Computed values

DFT-PBEsol run on Ir7Pt (Cmmm, no. 65), v_Pt⁰ defect, supercell size: 32 atoms, chemical potential limit: Ir-rich finished: E_form = 1.84 eV
DFT-PBE run on beta-brass (CuZn) (Pm-3m, no. 221), Al_Zn defect, sublattice concentration 1/16 finished: unit-cell parameter a = 2.959 Å, average distance from the dopant site to its 8 nearest neighbors = 2.557 Å, ΔV_atom/V_atom = 0.149 %
RPBE run on Pd (Fm-3m), (111) surface, 13.4 Å film finished: calculated band gap = 0.00 eV; vs measured: bulk Pd (Fm-3m): band gap 0 eV (a metal, no gap)
DFT (LDA) run on IrCoSi2 (P21), (001) surface, 9.2 Å film finished: work function Φ = 4.83 eV
DFT-PBE run on NbW2MoSe8 (Pmm2, no. 25), O_i⁰ defect, 24 atoms/cell finished: DOS near EF (about ±0.4 eV) = 0.091 states/eV per atom
PBE+D3(BJ) run on As2Se3 (C2/m), neutral Se vacancy (site 2 of 3), 30-atom cell, As-rich finished: E_form = 1.17 eV
DFT-r2SCAN run on C15 HfV2 finished: DOS near EF (about ±0.4 eV) = 2.164 states/eV per atom
DFT-HSE06 run on ZrSSe, v_Se⁰ defect (site 2 of 3) in a sheet, 24 atoms/cell (remark: doubtful: the k-mesh, or the interpolation on it, may be too coarse) finished: calculated largest energy gap near the Fermi level = 1.560 eV, calculated occupied-unoccupied gap = 0.357 eV, net magnetic moment of the simulation cell (spin only) = 0.000 Bohr magnetons, max. atomic spin moment ms = 0.000 Bohr magnetons
SevenNet-0 (machine-learned potential) run on Cd3ZnHgSeTe4 (C222) finished: G_VRH = 10.71 GPa, Hill Young's modulus EH = 29.29 GPa, frequency of the highest optical mode at Γ in the computed cell = 162.0 1/cm, mixing energy relative to Cd3Hg2SeTe4 and Cd3Zn2SeTe4 in the I-4m2 structure = 0.685 meV/atom, Poisson's ratio νH in the Hill approximation = 0.368, polycrystalline longitudinal elastic wave velocity vl = 2.953 km s⁻¹
PBE0@PBE run on LiO4I (I41/a, no. 88) finished: calculated band gap = 4.38 eV
rev-vdW-DF2 run on HfSnS3Se, ultrathin sheet (remark: doubtful: it includes the strain energy of another functional's geometry) finished: ΔE_mix vs. isostructural 2D Sn2S3Se and 2D Hf2S3Se = 60.90 meV/atom
DFT-PBE run on Hf2Zr3N5 (Immm), (010) surface, 6.8 Å film (remark: doubtful: it includes the strain energy of another functional's geometry) finished: γ_surf = 1.42 J/m²
SevenNet-0 (machine-learned potential) run on hexagonal CrSi2, (0001) surface, film thickness 6.3 Å finished: γ_surf = 1.70 J/m²
DFT-PBE run on PdPtTe2 (R3m, no. 160) finished: DOS near EF (about ±0.2 eV) = 0.491 states/eV per atom, Fermi velocity averaged over the Fermi surface = 7.520 10⁵ m/s
DFT-PBE run on InGaAlN3 (P3m1, no. 156) finished: electron effective mass m* = 0.12 m0
DFT (LDA) run on ordered GaSe0.5S0.5 (P-6m2, no. 187), v_Ga⁰ defect (next to 1 Ga and 3 S), 32-site supercell, all Δμ = 0 relative to the elemental phases (remark: doubtful: it includes the strain energy of another functional's geometry) finished: E_form = 3.23 eV
optB88-vdW run on MoPtS3Se (Pm, no. 6), ultrathin sheet, 1L nanosheet (remark: doubtful: it includes the strain energy of another functional's geometry) finished: formation energy per atom = -0.45 eV atom⁻¹
DFT-PBE run on Pt3Se4Te2 (C2/m, no. 12), (100) surface, film thickness 6.7 Å (remark: doubtful) finished: DOS near EF (about ±0.2 eV) = 0.356 states/eV per atom
DFT-PBE run on IrCoSi4 (P4/mmm, no. 123), (101) surface, film thickness 6.4 Å finished: work function Φ = 5.01 eV
PBE+D4 run on Cd3Hg3Se2STe3 (Cm, no. 8), Te_Hg⁰ defect (site 2 of 2), 36-site supercell, all Δμ = 0 relative to the elemental phases (remark: doubtful: it includes the strain energy of another functional's geometry) finished: E_form = 1.78 eV
DFT-r2SCAN run on ordered Sn0.5Si0.5 (P1, no. 1) (remark: doubtful: it includes the strain energy of another functional's geometry) finished: ΔE_mix vs. R-3 Si and R-3 Sn = 127.9 meV/atom
SCAN run on GeTiO3, Li_Ge defect in a sheet, sublattice concentration 1/6 (remark: doubtful) finished: ionization potential = 5.81 eV
DFT-PBEsol run on Al4N3P (Amm2), neutral N vacancy (site 1 of 2), 32-atom cell finished: DOS near EF (about ±0.4 eV) = 0.126 states/eV per atom
DFT-PBE run on ordered Mg0.5Zn0.5O (Pm, no. 6), Ga_Zn defect (site 1 of 3), sublattice concentration 1/6 finished: substitutional energy = 1.01 eV
DFT-HSE06 run on ordered Ge0.5Si2.5N4 (I-4, no. 82) finished: calculated largest energy gap near the Fermi level = 5.131 eV, calculated occupied-unoccupied gap = 5.131 eV
DFT-PBE run on MnP-type CrP finished: DOS near EF (about ±0.2 eV) = 0.827 states/eV per atom
PET-MAD-S 1.6+D3(BJ) (machine-learned potential) run on Si2CN4 (Aea2, no. 41), (100) surface, film thickness 8.3 Å finished: γ_surf = 1.51 J/m²
DFT-PBEsol run on In2Ga3AlAs6 (P3m1, no. 156), Ga_As⁰ defect (site 4 of 6), 36 atoms/cell finished: mean outward displacement of first-shell atoms from the defect site = -0.021 Å, maximum host-atom displacement Δr_max = 0.025 Å
r²SCANh run on beta-InGaO3, (100) surface, film thickness 12.7 Å finished: calculated smallest valence-to-conduction band gap at the same k-point = 3.296 eV; vs measured: bulk InGaO3 (β-Ga2O3 type, C2/m): band gap 3.3 eV (approximate)
DFT-PBE run on TaNbO5 (P21/m, no. 11), (010) surface, film thickness 5.7 Å finished: ionization potential = 6.12 eV
PW91 run on γ-Ni, (001) surface, film thickness 8.7 Å finished: magnetic moment = 0.65 Bohr magnetons per atom
DFT-PBEsol run on InGaAlP3 (P3m1, no. 156) finished: unit-cell parameter a = 3.957 Å, unit-cell parameter c = 9.696 Å